Calculated properties

At the MS-PBEl level, Ta2WMoP4 (#156) (remark: doubtful: it includes the strain energy of another functional's geometry) shows a ΔH_f of -0.6 eV per atom.